First-principles data

Task: estimate the r²SCAN+rVV10 result for the (110) surface of AuSnAs [C2] (ending in Sn over Au).
Answer: work function 4.23 eV

Task: estimate the r²SCAN result for the neutral V_C defect in Ta4NbC4 [#87] (C-rich).
Answer: unrelaxed formation energy 1.74 eV and change of net moment 0.0 μB

Q: What does r²SCAN with HSE06 band edges give for the F_O defect in NaVO2F2 [#4] (site 2a at 0.41 0.51 0.86) (remark: further charges may be stable; Its formation energy is below zero at every Fermi level, so either the crystal takes up this defect in bulk, or a competing phase that would limit it isn't listed)?
A: The emission width at 300 K (hole capture at charge 0) is 0.72 eV.

Task: estimate the DD-RSH-CAM result for the C_i defect in t-zirconia (remark: further charges may be stable).
Answer: transition level above valence band (+4/+2) 4.36 eV, transition level below conduction band (+4/+2) 2.30 eV, transition level above valence band (+2/0) 4.65 eV and transition level below conduction band (+2/0) 2.01 eV